Calculated properties

We ran r²SCAN ΔSCF on r²SCAN+rVV10 geometries on a Si atom (bonded to 3 Cl and Si, and to O of the surface) of intact adsorbed Si2Cl6 on bare monoclinic ZrO2(-111) (coverage 0.75 per nm²) (remark: its lab check passed, but had no case like this; at best metastable, as a reacted form is lower) and found that its core-level Si 2p3/2 binding energy (from the vacuum level of the adsorbate-free surface, calibrated to one measured line) is 107.56 eV. We ran r²SCAN ΔSCF on r²SCAN+rVV10 geometries on a Si atom (in C4H9Si; bonded to 4 C) of reacted SiMe4 (split into C4H9Si (on Si) and 3 × H (on N)) on beta-Si3N4 (0001) (clean surface) (adsorption density 0.67 nm⁻²) (remark: its lab check passed, but had no case like this; the surface is metastable, as it has a lower form; other products may be lower) and found that its core-level Si 2p3/2 binding energy (from the vacuum level of the adsorbate-free surface, calibrated to one measured line) is 106.18 eV, its core-level Si 2p3/2 binding-energy shift (relative to the substrate's own line) is -0.63 eV, its initial-state part of the Si 2p3/2 shift (relative to the substrate's own line) is -0.69 eV and its final-state (screening) part of the Si 2p3/2 shift (relative to the substrate's own line) is 0.06 eV. We ran r²SCAN ΔSCF on r²SCAN+rVV10 geometries on a Si atom (in C6H16NSi; bonded to 2 H and N, and to 2 O of the surface) of reacted SiH3(NiPr2) (split into C6H16NSi (on Ga and O) and H (on Ga)) on beta-Ga2O3 (010) (clean surface) (adsorption density 0.73 nm⁻²) (remark: its lab check passed, but had no case like this; the surface is metastable, as it has a lower form; other products may be lower) and found that its core-level Si 2p3/2 binding energy (from the vacuum level of the adsorbate-free surface, calibrated to one measured line) is 107.95 eV. We ran r²SCAN ΔSCF on r²SCAN+rVV10 geometries on a Si atom (in C2H7NSi; bonded to H and N, and to 2 O of the surface) of the adsorbed product of the step O-H* + O-SiH(NMe2)2* → (O)2SiH(NMe2)* + HNMe2 (earlier: SiH(NMe2)3 binds at O-H and loses NMe2 as HNMe2) on hydroxylated α-Al2O3 (0001) facet with bridge-bonded OH at a surface concentration of 15.3/nm² (adsorption density 0.73 nm⁻²) (remark: its lab check passed, but had no case like this; the product may have lower forms) and found that its core-level Si 2p3/2 binding energy (from the vacuum level of the adsorbate-free surface, calibrated to one measured line) is 105.62 eV. We ran r²SCAN ΔSCF on r²SCAN+rVV10 geometries on a Si atom (in C6H18SbSi2Sn; bonded to 3 C and Sb; one of 2 alike) of the adsorbed product of the step O-SnCl* + Sb(SiMe3)3 → O-Sn(Sb(SiMe3)2)* + SiMe3Cl (earlier: SnCl2 binds at O-H and loses Cl as HCl) on α-cristobalite SiO2(101) with 4.9 single silanols per nm² (coverage 0.61 per nm²) (remark: its lab check passed, but had no case like this; the product may have lower forms; less sure, as electrons probably drifted into a level that the hole pulls down) and found that its core-level Si 2p3/2 binding energy (from the vacuum level of the adsorbate-free surface, calibrated to one measured line) is 105.16 eV, its core-level Si 2p3/2 binding-energy shift (relative to the substrate's own line) is -3.48 eV and its final-state (screening) part of the Si 2p3/2 shift (relative to the substrate's own line) is -1.13 eV. When a Si atom (in C2H6Si; bonded to 2 C, and to 3 Rh of the surface) of the adsorbed product of the step SiMe3* → SiMe2* + Me* (earlier: SiMe3(NMe2) dissociates at its bond to NMe2) on clean (111) surface of rhodium (adsorption density 1.01 nm⁻²) is calculated with r²SCAN ΔSCF on r²SCAN+rVV10 geometries (remark: its lab check passed, but had no case like this; the product may have lower forms), the core-level Si 2p3/2 binding energy (from the Fermi level, calibrated to one measured line) is 99.10 eV. When a Si atom (in SiH3; bonded to 3 H, and to N of the surface) of reacted SiH4 (split into SiH3 (on N) and H (on Ga)) on clean GaN(10-10) (adsorption density 1.01 nm⁻²) is calculated with PBEsol ΔSCF on r²SCAN+rVV10 geometries (remark: its lab check passed, but had no case like this; other products may be lower), the core-level Si 2p3/2 binding energy (from the vacuum level of the adsorbate-free surface, calibrated to one measured line) is 106.11 eV. When a surface Si atom (bonded to 3 Si, and to C of the adsorbate; 1.7 Å below the adsorbate-free surface's top heavy atom; one of 2 alike) beside reacted hexafluorobutadiene (turned into C4H4F6N2 (with H4N2 from the slab, on Si)) on Si(100)-(2×1), with one NH2 and one H on each dimer, and every NH2 on the same side of the row (coverage 0.85 per nm²) is calculated with r²SCAN ΔSCF on r²SCAN+rVV10 geometries (remark: its lab check passed, but had no case like this; other products may be lower), the core-level Si 2p3/2 binding energy (from the vacuum level of the adsorbate-free surface, calibrated to one measured line) is 103.71 eV, the core-level Si 2p3/2 binding-energy shift (relative to the substrate's own line) is 0.46 eV, the initial-state part of the Si 2p3/2 shift (relative to the substrate's own line) is 0.35 eV and the final-state (screening) part of the Si 2p3/2 shift (relative to the substrate's own line) is 0.11 eV. When a Si atom (in Cl5Si2; bonded to 3 Cl and Si) of the adsorbed product of the step O-H* + Si2Cl6 → O-Si(SiCl3)Cl2* + HCl (SiCl3 = trichlorosilyl) on Ge(100)(2×1) with 0.5 ML OH and 0.5 ML H paired on each dimer, with OH confined to one side of the row (adsorption density 0.78 nm⁻²) is calculated with r²SCAN ΔSCF on r²SCAN+rVV10 geometries (remark: its lab check passed, but had no case like this; the product may have lower forms), the core-level Si 2p3/2 binding energy (from the vacuum level of the adsorbate-free surface, calibrated to one measured line) is 107.88 eV. We ran PBEsol ΔSCF on r²SCAN+rVV10 geometries on a surface Si atom (bonded to 3 Co and 3 Si, and to O of the adsorbate; 0.1 Å below the adsorbate-free surface's top heavy atom) beside intact adsorbed Co2(CO)8 on CoSi2(111) (bare, Si-Co-Si termination) (adsorption density 0.91 nm⁻²) (remark: its lab check passed, but had no case like this; at best metastable, as a reacted form is lower) and found that its core-level Si 2p3/2 binding energy (from the Fermi level, calibrated to one measured line) is 99.86 eV and its core-level Si 2p3/2 binding-energy shift (relative to the substrate's own line) is 0.29 eV. We ran PBEsol ΔSCF on r²SCAN+rVV10 geometries on a Si atom (in C3H10NSi; bonded to N and 3 C) of the adsorbed product of the step SiMe3(NHSiMe3) → SiMe3* + NHSiMe3* on clean TiN(100) (adsorption density 0.86 nm⁻²) (remark: its lab check passed, but had no case like this; the program warned about the relaxation's electronic state; the product may have lower forms; the hole is probably overscreened in this small cell) and found that its core-level Si 2p3/2 binding energy (from the Fermi level, calibrated to one measured line) is 101.15 eV. When a surface Si atom (bonded to Si and 2 Ge, and to Cl of the adsorbate; 0.7 Å below the adsorbate-free surface's top heavy atom) beside intact adsorbed ZrCl4 on clean Si0.5Ge0.5(100)-p(2×2) with buckled dimers (adsorption density 0.82 nm⁻²) is calculated with PBEsol ΔSCF on r²SCAN+rVV10 geometries (remark: its lab check passed, but had no case like this; one random arrangement of the alloy), the core-level Si 2p3/2 binding energy (from the vacuum level of the adsorbate-free surface, calibrated to one measured line) is 104.89 eV and the core-level Si 2p3/2 binding-energy shift (relative to the substrate's own line) is 0.60 eV.